Simulation summary

Formula	System	Functional	Remark	NQCC C_Q for ¹⁷O [MHz]
amorphous Ga-Zn-O with Ga:Zn = 1:1	O atom (bonded to 1 Ga and 3 Zn; 2.93 Å from the defect) at an O vacancy with one H 2.8 Å away (charge -1; as H on metal; the missing O was bonded to 2 Ga and 1 Zn; the metals nearest to the vacant site are Ga at 1.5 Å, Zn at 1.9 Å, Ga at 2.1 Å, Zn at 3.3 Å and Ga at 3.4 Å)	HSE06 on r2SCAN geometries	such values missed their lab check; a learned potential made the glass; metals trap two of the electrons; the sign means little, as η is near 1	-3.21